First-principles data

VS in Pmmn, (100) surface by r2SCAN+rVV10 -> specific surface energy 1.5 J/m2
BC₂N in R3m, no. 160 by r²SCAN -> ρ 3.49 g/cm3, decomposition energy (negative if stable) 286 meV per atom